Ag7Cu2 (space group R-3), (10-11) surface, 8.3 Å film | DFT-PBEsol | work function φ: 4.28 eV
Sr2Ag6Sn, (10-10) surface slab, about 10 Å thick (on the ordered crystal's own axes), with Li for the outermost Ag | DFT (r2SCAN) | work function φ: 2.43 eV
Ta5NbMo6 (space group Immm, orthorhombic), (001)-oriented surface, 13.5 Å film | DFT (LDA) | work function φ: 4.48 eV
LaTi2Ga4, (100) surface slab, about 14 Å thick (on the ordered crystal's own axes), with Zn for the outermost Ga | DFT (r2SCAN) | work function φ: 4.37 eV
Pd5BiSe2 (space group I4/mmm, tetragonal), nanosheet, 2 layers | DFT (LDA) | work function φ: 4.94 eV
Pd2P (space group Fm-3m), (111) surface, 9.8 Å film | vdW-DF3-opt2 | work function φ: 4.66 eV
TiCoAl (space group P-62m, hexagonal), (10-10)-oriented surface, 13.9 Å film | DFT-PBEsol | work function φ: 4.45 eV
Mn3Pt2Ni5 (space group Pmmm, orthorhombic), (110)-oriented surface, 8.4 Å film | DFT-PBEsol | work function φ: 5.01 eV
Fe5Ir (space group P4/mmm, tetragonal), (101)-oriented surface, 10.7 Å film | optB88-vdW | work function φ: 3.93 eV
Pd5Ni (space group R32), (10-10) surface, 6.7 Å film | hybrid DFT (HSE06) | work function φ: 4.56 eV
ScPt2In, (110) surface slab, about 7 Å thick, with Al for the outermost In | optB86b-vdW (remark: doubtful) | work function φ: 4.47 eV
FeCoNi4 (space group Pmm2, orthorhombic), (110)-oriented surface, 4.0 Å film | SOGGA | work function φ: 5.02 eV
VMo6 (space group R-3m, rhombohedral), (10-11)-oriented surface, 11.2 Å film | hybrid DFT (HSE06) | work function φ: 3.93 eV
WTi2VC4, (11-20) surface slab, about 8 Å thick, with Ta for the outermost Ti | hybrid DFT (HSE06) | work function φ: 4.27 eV
CaIrSn (space group P-62m, hexagonal), (10-10)-oriented surface, 12.4 Å film | r2SCAN+SOC | work function φ: 2.97 eV
Ti2TaSi6 (space group C222, orthorhombic), (001)-oriented surface, 13.1 Å film | DFT (r2SCAN) | work function φ: 3.85 eV
Cu3Sn, (001) surface slab, about 10 Å thick, with In for the outermost Sn | vdW-DF3-opt1 | work function φ: 4.53 eV
Pt2Cu (space group P63/mmc, hexagonal), (0001)-oriented surface, 6.6 Å film | DFT (r2SCAN) | work function φ: 5.85 eV
ZrCl (space group P-3m1), sheet, 3 layers | mTASK | work function φ: 4.05 eV
ordered InP0.5Sb0.5 (space group Amm2, orthorhombic), (110)-oriented surface, 6.4 Å film | DFT-PBEsol | work function φ: 4.30 eV
Ti2Sn (space group P63/mmc), (10-10) surface, 16.3 Å film | DFT (r2SCAN) | work function φ: 4.21 eV
Sr2PdAg, (110) film, about 13 Å thick, with Cu for the outermost Ag | hybrid DFT (HSE06) | work function φ: 2.44 eV
hexagonal close-packed barium, (10-10)-oriented surface, 15.0 Å film | DFT (LDA) | work function φ: 2.64 eV [lab value: Ba (Im-3m): work function 2.49 eV (average of many determinations)]
Sr2In3Bi2 (space group C2/m), (110) surface, 14.2 Å film | DFT (r2SCAN) (remark: doubtful: this method may have relaxed the cell to another structure than the given one) | work function φ: 3.42 eV